- CaZrO3 (R3c): r²SCAN shear modulus μ 78 GPa, Young's modulus (Y) 200 GPa; vs measured: CaZrO3 (Pnma): Young's modulus 180 GPa (ceramic)
- alpha-SnSe (Pnma): optB86b-vdW formation energy per atom -0.5 eV/atom; vs measured: formation enthalpy -21.5 kcal/mol (298 K)
- RbCdBi (P4/nmm): r2SCAN+rVV10 formation energy per atom -0.4 eV/atom
- K2Ag2SnTe4 (Fmm2), (100) surface: r2SCAN+rVV10 γ_surf 0.3 J/m^2
- D019 Co3Pt, transition: Curie: r²SCAN energy cost of spin disorder 312 meV per spin, local magnetic moment size in the magnetically disordered state relative to the ordered state 91 %, P(spin-disordered) − P(spin-ordered) 3.5 GPa
- (10-12)-oriented Y7Ag3 surface (P63mc): r²SCAN γ_surf 1.0 J/m^2
- NiPdSi2 (Pmc21), (011) surface, no spin: r²SCAN γ_surf 1.6 J/m^2
- ScInTe2 (R-3m): r2SCAN+rVV10 shear modulus μ 24 GPa, Young's modulus (Y) 60 GPa
- K2InBi2 (C2/m): r2SCAN+rVV10 shear modulus μ 10 GPa, Young's modulus (Y) 26 GPa
- Ca3Se2Cl2 (R-3m): r2SCAN+rVV10 net magnetization 0.0 μB/atom
- Mn3Os13 (Amm2): r²SCAN D_calc 19.72 g cm⁻³, energy relative to competing phases 135 meV atom⁻¹, cohesive energy (E_coh) 7.11 eV/atom, density of states at the Fermi level 0.67 per eV per atom
- Y3Ni4P4 (Immm): r²SCAN (remark: −0.64 eV on another face) r²SCAN ΔE_ads(H) -1.03 eV
- (10-10)-oriented Hf5Ge3 surface (P63/mcm): r²SCAN γ_surf 1.9 J/m^2
- HfZr5C5 (C2/m): r²SCAN shear modulus μ 145 GPa, Young's modulus (Y) 352 GPa
- Eu5Zr3S12 (P-62m): r²SCAN (remark: the magnetic order is undecided) largest atomic magnetic moment 6.62 μ_B, saturation magnetization 0.83 T, absolute spin polarisation at the Fermi level 100 %, energy of the lowest non-ferromagnetic order relative to the ferromagnetic state 2 meV per magnetic atom
- (100)-oriented ScB3O6 surface (C2): r²SCAN γ_surf 0.8 J/m^2